First-principles data

compound & symmetry & case & theory & remark & result \\
\hline
LuVO3 & Pnma & (100) surface, 8.3 Å film & HSE06 & doubtful: the result may have an error that comes from the set-up or the analysis & largest local magnetic moment (spin contribution) 1.617 μB \\
CuInHf$_2$O$_6$ & R3 & V$_{In}^{×}$, 40 atoms per supercell, pure elements as reference & rVV10 & - & formation enthalpy 2.94 eV \\
Ni$_2$AlP & P2$_1$/c & (010) face, thickness t = 10.9 Å & r2SCAN+rVV10 & - & work function φ 4.83 eV \\
Cs$_4$F$_3$Br & Pmmm & - & rMS-RPBEl & doubtful: it includes the strain energy of another functional's geometry & formation energy -2.26 eV atom⁻¹ \\
Cu$_2$InAlO$_4$ & Imm2 & Mg$_{Al}$, 1 out of 4 & PET-OMat-S (machine-learned potential) & - & ΔE$_{sub}$ 1.19 eV \\
ZrTiSn & P$\bar{6}$2m & (10$\bar{1}$0) face, thickness t = 6.4 Å & LDA & - & N(E) within ~0.2 eV of E$_F$ 1.807 states/eV per atom \\
HfZr4C2N3 & I4mm & - & r2SCAN & - & cell length a 3.267 Å; lattice constant c 23.16 Å \\
Cr$_2$AuSe$_4$ & Fd$\bar{3}$m & P$_{Se}$, 12.5% P doping & r2SCAN & - & N(E) within ~0.4 eV of E$_F$ 0.399 states/eV per atom; spin polarization near the Fermi level 25.69 %; net spin magnetization integrated over the cell 10.65 μB; largest local magnetic moment (spin contribution) 2.986 μB \\
MgH$_4$O$_2$I$_2$ & C2/m & - & LDA & - & calculated largest gap near E$_F$ 3.478 eV; calculated ε(lowest unoccupied) − ε(highest occupied) 3.478 eV \\
PdIn & Pm$\bar{3}$m & Mn$_{In}$, 1 out of 16 & PBEsol+DMFT & - & long-time d-shell moment in the paramagnet (maximum over sites) 4.007 μB; instantaneous d-shell moment (maximum over sites) 4.080 μB \\
Ge$_2$Te$_3$ & R$\bar{3}$m & (11$\bar{2}$0) face, thickness t = 4.1 Å & mBEEF & - & N(E) within ~0.2 eV of E$_F$ 0.545 states/eV per atom \\
Np$_2$Ni$_2$In & P4/mbm & Sn$_{In}$, 1 out of 6 & PBEsol & not the ground state & cell length a 6.984 Å; lattice constant c 3.768 Å; average distance from the dopant site to its 4 nearest neighbors 2.741 Å; ΔV/V (per-atom volumes) 0.008 % \\
Ni$_5$InP & P4/mmm & As$_{P}$, 1 out of 4 & HSE06 & - & ΔE$_{sub}$ 1.01 eV \\
L10 NiFe & P4/mmm & Ir substituting for Fe, 1 in 16 & BEEF-vdW & doubtful: it includes the strain energy of another functional's geometry & ΔE$_{sub}$ 0.08 eV \\
Sr$_5$Sn$_3$ & Fmmm & Sb$_{Sn}$ (8-fold site), 1 out of 12 & r2SCAN & doubtful: the moment doesn't fit the electron count, so bands are partly filled on this k-mesh & calculated ε(lowest unoccupied) − ε(highest occupied) 0.000 eV \\
Ta$_2$GaC MAX phase & P6$_3$/mmc & Sn$_{Ta}$, 1 out of 16 & optB88-vdW & doubtful: it includes the strain energy of another functional's geometry & ΔE$_{sub}$ 4.23 eV \\
Ti$_5$Ni$_7$ & P$\bar{3}$m1 & - & PET-OMat-S (machine-learned potential) & - & softest optical mode frequency at q = 0 (negative if unstable) 76.83 cm^-1 \\
Sc$_2$Zn & I4/mmm & (100) face, thickness t = 9.8 Å & r2SCAN & - & ⟨d$_{NN}$⟩ 2.856 Å; height difference between the highest and lowest nuclei in the film 8.210 Å; minimum nearest-neighbour distance 2.810 Å \\
BaYIn$_2$ & P4/mmm & Y$_{In}^{×}$, 32 atoms per supercell, pure elements as reference & rev-vdW-DF2 & doubtful: it includes the strain energy of another functional's geometry & formation enthalpy 1.47 eV \\
TiTa4W5 & P4/mmm & (110) surface, 4.5 Å film & HSE06 & doubtful: it includes the strain energy of another functional's geometry & surface energy σ 3.12 J/m^2 \\
Ni$_4$AuAgIn$_6$ & P2/m & V$_{Ni}^{×}$ (site 2 of 4), supercell size: 36 atoms & r2SCAN & - & mean radial displacement of the defect's first coordination shell (positive outward) 0.014 Å; maximum change in position of a host atom 0.100 Å \\
Sr$_4$Ca$_3$Au$_2$ & C2/m & - & PET-MAD-S 1.6 (machine-learned potential) & - & atomic volume 40.1 Å3/atom \\
Rb$_5$Au$_3$O$_2$ & Pbam & (100) face, thickness t = 11.0 Å & AM05 & - & valence band maximum below the vacuum level 2.33 eV \\
Sb$_2$STe$_2$ & P2/m & sheet, 3-layer slab & rVV10 & - & electron affinity 4.84 eV \\